Calculations on CuNiSe2 in P3m1 with SevenNet-l3i5 (machine-learned potential) yield a highest Γ-point phonon frequency of the simulation cell of 242.2 cm⁻¹. With PET-OMat-S (machine-learned potential), we obtain for Y3ScAl2N6 in C2 a highest Γ-point phonon frequency of the simulation cell of 629.7 cm⁻¹.